With r2SCAN, we obtain for an O vacancy near the interface of amorphous HfO2 on amorphous Al2O3 (0.9 Å into the amorphous Al2O3 from interface 1, at a site bonded to 2 Al + 1 Hf) (remark: one site in one model; a metastable level in HSE06; the same calculation in HSE06 missed its lab check) an Et − Ev (+1/0), a-HfO2 of 2.66 eV.
With r2SCAN on r2SCAN+rVV10 geometries, we obtain for a C atom (in C5CrO5; bonded to O and Cr; C-O 1.15 Å, C-Cr 1.84 Å) of the adsorbed product of the step Cr(CO)6 → Cr(CO)5* + CO on monoclinic HfO2(-111) hydroxylated to 2.3 bridged and 2.3 terminal OH groups/nm² (adsorbate coverage of 0.76 per nm²) (remark: the product may have lower forms) an atoms-in-molecules (AIM) charge on C in the ground state of 0.89 e.
With CCSD(T)//ωB97X-D3(BJ), we obtain for the vapor-phase ligand metathesis of HfF4 with SiCl4 giving HfClF3 and SiCl3F (remark: not checked against measurements) a ΔHr(T = 298 K) of -34.0 kJ mol⁻¹.
With r2SCAN, we obtain for a Fe substitutional on Si (Fe_Si) in sinoite (Si2N2O) (total magnetic moment 4 μB for q = 0 and 5 μB for q = -1) (remark: from an extrapolated curve; such barriers missed their lab check, and real ones can be far lower) a ΔEb for hole capture, q = -1 (classical, from potential energy curves along the configuration coordinate) of 0.07 eV.